Computed values

O vacancy with added F near the amorphous SiO2/amorphous InGaZnO4 interface, a-SiO2 side of interface 1, d = 5.6 Å
functional: HSE06
remark: one site in one model; not checked against measurements
fluorine binding energy (positive when bound, relative to the free atom) for a charge-conserving reaction at q = +1: 6.93 eV
energy gain on capture of a free F atom (positive if bound), Fermi level at the a-InGaZnO4 valence band maximum: 3.47 eV
binding energy of F relative to a free F atom (positive if bound), Fermi level at midgap of amorphous InGaZnO4: 4.79 eV
dissociation energy for release of a free F atom, EF = E_CBM of a-InGaZnO4: 6.10 eV

near-interface Sn_Ga plus F in an a-Al2O3/a-InGaZnO4 stack, a-InGaZnO4 side of interface 1, d = 2.5 Å
functional: r²SCAN
remark: one site in one model; includes a wider rearrangement of the stack; not checked against measurements
energy gain on capture of a free F atom (positive if bound), Fermi level at the a-InGaZnO4 valence band maximum: 2.60 eV
binding energy of F relative to a free F atom (positive if bound), Fermi level at midgap of amorphous InGaZnO4: 3.35 eV
dissociation energy for release of a free F atom, EF = E_CBM of a-InGaZnO4: 4.11 eV